First-principles data

| compound | space group | system | method | remark | result |
|---|---|---|---|---|---|
| Ca1 La2 O6 Zr1 | R3 | - | DFT-PBEsol | - | calculated VBM–CBM gap 4.36 eV |
| Nb1 Ru4 Y3 | P4/mmm | - | PET-OMat-S (machine-learned potential) | - | G_VRH 55.56 GPa; VRH Young's modulus 146.0 GPa; C11 256.3 GPa; C12 76.10 GPa; C13 72.49 GPa; C33 222.7 GPa |
| As2 Bi1 H3 Sr3 Zn3 | R3 | at 7.5 GPa | DFT-PBEsol | without LO-TO splitting | maximum zone-center phonon frequency (no LO-TO splitting) 1284 cm^-1 |
| Pt1 Sc1 Sn1 | P6_3mc | - | DFT-r2SCAN | - | a 4.488 angstrom; c-axis lattice parameter 6.933 angstrom; density 9.853 g/cc; average nearest-neighbor distance 2.738 angstrom |
| Cd2 Se1 Te2 Zn1 | I-4m2 | shear strain of +2.4% between the [001] and [100] directions | DFT-HSE06 | - | average nearest-neighbor distance 2.672 angstrom; shortest bond length from Te to its first coordination sphere 2.664 angstrom; distance from tellurium to the furthest atom in its first coordination sphere 2.825 angstrom |
| cubic double perovskite Cs2InBiCl6 | - | - | WC | without LO-TO splitting | maximum zone-center phonon frequency (no LO-TO splitting) 238 cm^-1 |
| Ga4P2AsSb | P3m1 | -2% uniaxial strain along [1-100] | PET-OMat-S (machine-learned potential) | - | lowest optical phonon frequency at Γ (imaginary shown as negative) 37.89 cm^-1 |
| Br1 Hf1 I5 Rb2 | I4mm | - | rev-vdW-DF2 | doubtful: it includes the strain energy of another functional's geometry | E_f -1.59 eV atom⁻¹ |